Computed values

[Meep, on r2SCAN] scandium lead carbide Sc4Pb2C (#139): wire-grid polarizer extinction ratio at 193 nm = 11.3 dB, wire-grid transmission for the passed polarisation at 193 nm = 28 %
[Meep, on r2SCAN] HoMn2Si2 (I4/mmm): wire-grid polarizer extinction ratio at 193 nm = 26.8 dB, wire-grid transmission for the passed polarisation at 193 nm = 28 %
[an index that was given by hand] Sr5Si2P (#140), gap: HSE06, wavelength: 193, period: 100, width: 30, height: 150 (remark: with an index that was given by hand): wire-grid polarizer extinction ratio at 193 nm = 2.0 dB, wire-grid transmission for the passed polarisation at 193 nm = 16 %, film RI at 193 nm = 0.72, Im(ñ) of the film at 193 nm = 1.31
[Meep, on r2SCAN] NaGdBi (I4/mmm): wire-grid polarizer extinction ratio at 193 nm = 9.5 dB, wire-grid transmission for the passed polarisation at 193 nm = 24 %
[Meep, on r2SCAN] calcium gold nitride Ca2AuN (#63): wire-grid polarizer extinction ratio at 193 nm = 10.5 dB, wire-grid transmission for the passed polarisation at 193 nm = 24 %
[Meep, on r2SCAN] Ho10Pb4C3 (I4/mmm): wire-grid polarizer extinction ratio at 193 nm = 10.7 dB, wire-grid transmission for the passed polarisation at 193 nm = 26 %
[Meep, on r2SCAN+U with the gap of HSE06] nickel phosphate (#64): wire-grid polarizer extinction ratio at 193 nm = 8.9 dB, wire-grid transmission for the passed polarisation at 193 nm = 56 %
[Meep, on r2SCAN] iron cobalt silicide Fe3Co4Si (#166): wire-grid polarizer extinction ratio at 193 nm = 22.3 dB, wire-grid transmission for the passed polarisation at 193 nm = 28 %
[Meep, on r2SCAN+rVV10] Ac2TeSe (#166): wire-grid polarizer extinction ratio at 193 nm = 26.7 dB, wire-grid transmission for the passed polarisation at 193 nm = 29 %
[Meep, on r2SCAN+D4] Bi4Se2S (#166): wire-grid polarizer extinction ratio at 193 nm = 3.6 dB, wire-grid transmission for the passed polarisation at 193 nm = 18 %
[Meep, on r2SCAN with the gap of HSE06] magnesium molybdenum nitride Mg3MoN4 (#31): wire-grid polarizer extinction ratio at 193 nm = 38.9 dB, wire-grid transmission for the passed polarisation at 193 nm = 20 %
[Meep, on r2SCAN with the gap of HSE06] copper cadmium oxide Cu2CdO4 (#88): wire-grid polarizer extinction ratio at 193 nm = 14.5 dB, wire-grid transmission for the passed polarisation at 193 nm = 30 %